First-principles data

[DFT-HSE06] wurtzite AlN (P63mc), Zn on Al's site next to a vacancy of Al, charge -1, spin 3/2, about Cs symmetry, nucleus: Al with 4 N at 1.87 to 1.89 Å, 3.75 Å from the atom with the most spin, mean of 2 alike (remark: the isotropic part lacks core polarization): smallest-magnitude principal component of A(²⁷Al) = -8.14 MHz, intermediate-magnitude principal value of the ²⁷Al hyperfine tensor = -9.14 MHz, principal ²⁷Al hyperfine coupling of largest magnitude = -9.31 MHz
[DFT-HSE06] α-Al2O3 (R-3c), interstitial Ta, charge +1, spin 1, about S6 symmetry, nucleus: Al with 6 O at 1.83 to 1.98 Å, 3.69 Å from the atom with the most spin, mean of 6 alike (remark: the isotropic part lacks core polarization): smallest-magnitude principal component of A(²⁷Al) = 6.31 MHz, intermediate-magnitude principal value of the ²⁷Al hyperfine tensor = 6.32 MHz, principal ²⁷Al hyperfine coupling of largest magnitude = 8.14 MHz
[DFT-HSE06] Si2N2O (Cmc21), Al on Si's site next to Al on Si's site, charge 0, spin 1, about C1 symmetry, nucleus: Al with 1 O at 1.68 Å and 3 N at 1.79 to 1.89 Å, part of the defect, 1.86 Å from the atom with the most spin (remark: the isotropic part lacks core polarization): smallest-magnitude principal component of A(²⁷Al) = -23.7 MHz, intermediate-magnitude principal value of the ²⁷Al hyperfine tensor = -24.3 MHz, principal ²⁷Al hyperfine coupling of largest magnitude = -25.3 MHz